crystal & system & method & remark & ¹⁷O quadrupole coupling C_Q (eQV_zz/h) [MHz] & EFG asymmetry parameter η \\
\hline
amorphous InGaZnO4 generated with a cooling rate of 3 K/ps & O atom (neighbours Ga at 1.81 Å (which has 4 O), Zn at 2.01 Å (4 O), In at 2.13 Å (5 O); 2.88 Å from the defect) at an O vacancy (charge 0; the missing O was bonded to 1 In and 2 Ga; nearest metals Ga at 1.5 Å, Ga at 1.7 Å, In at 2.4 Å, In at 3.2 Å and Ga at 3.6 Å) & HSE06 on r²SCAN geometries & such values missed their lab check; a learned potential made the glass & 5.34 & 0.06 \\